First-principles data

Within DFT-r2SCAN, the (101) surface of NbBO4 (I41/amd) (ending in BO over O, from the bulk band edges) is found to have an electron affinity χ of 4.20 eV.

a Fe2 O1 S2 Sr1(0 3 1) slab (Pmmn) (outermost layer half a layer of O, subsurface 2 S, from the bulk band edges) was studied in DFT-r2SCAN, where its electron affinity χ equals 4.02 eV.

The (116) surface of AgIn2AsS2 (I-4m2) (ending in AgIn2AsS2 over AgIn2AsS2, from the bulk band edges) was studied in r2SCAN+rVV10, where its electron affinity χ equals 5.17 eV.

a La1 O6 Sb1 Sr2(0 0 1) slab (P2₁/c) (outermost layer O, subsurface O and LaSb, from the bulk band edges) was studied in DFT-r2SCAN, where its electron affinity χ equals 0.90 eV.